DFT (LDA) run on TiMg2GeO6 (space group R3, no. 146), uniaxial [0001] strain of +1.6% finished: calculated minimum vertical band gap = 3.207 eV
DFT-PBEsol run on TiSrO3 (space group Amm2, no. 38), uniaxial [001] strain of -1.5% (remark: doubtful) finished: calculated minimum vertical band gap = 2.119 eV; vs experiment: unstrained TiSrO3 (cubic perovskite): smallest direct gap 3.75 eV (Γ-Γ)
DFT (LDA) run on SnGeSeTe (space group Pm, no. 6), +5.4% shear, axes [100] and [010] (remark: doubtful: the gap is so narrow that the bands may be crossed or inverted) finished: calculated minimum vertical band gap = 0.291 eV
HSE06@PBE run on ZnGaAlO4 (space group Imma) finished: calculated minimum vertical band gap = 5.074 eV
PBE+D3(BJ) run on TiAsCl (space group P3m1, no. 156) finished: calculated minimum vertical band gap = 0.880 eV
PBE0@PBE run on PbSiC2 (space group R3m) finished: calculated minimum vertical band gap = 2.094 eV
HSE06@PBE run on Cd3F2Br4 (space group I4/mmm, no. 139), (001) in-plane biaxial strain of +0.8% finished: calculated minimum vertical band gap = 2.935 eV
HSE06@PBE run on cubic HfCaO3, P = 2 GPa finished: calculated minimum vertical band gap = 5.750 eV